First-principles data

gaseous CHFCl2⁻, doublet, in loosely held pieces, anion of: dichlorofluoromethane
functional: ωB97X-D3(BJ)
Hirshfeld spin population on the H atom: 0.04
Hirshfeld spin population on the F atom: 0.11
lowest Hirshfeld spin population on one Cl atom: 0.01
highest Hirshfeld spin population on one Cl atom: 0.14

gaseous Mo(O)HCl⁻, doublet, anion of: chlorohydridooxomolybdenum
functional: ωB97X-D3(BJ)
Hirshfeld spin population on the H atom: 0.02
Hirshfeld spin population on the Cl atom: 0.03

gaseous CHFClI⁻, doublet, in loosely held pieces, anion of: chlorofluoroiodomethane
functional: ωB97X-D3(BJ)
Hirshfeld spin population on the H atom: 0.04
Hirshfeld spin population on the F atom: 0.11
Hirshfeld spin population on the Cl atom: 0.15
Hirshfeld spin population on the I atom: 0.01

gaseous CHClBrI⁺, doublet, rearranged, cation of: bromochloroiodomethane
functional: ωB97X-D3(BJ)
Hirshfeld spin population on the H atom: 0.00
Hirshfeld spin population on the Cl atom: 0.00
Hirshfeld spin population on the Br atom: 0.35
Hirshfeld spin population on the I atom: 0.64

gaseous HCOF⁻, doublet, anion of: formyl fluoride
functional: ωB97X-D3(BJ)
remark: the ion is at best metastable
Hirshfeld spin population on the H atom: 0.09
Hirshfeld spin population on the F atom: 0.07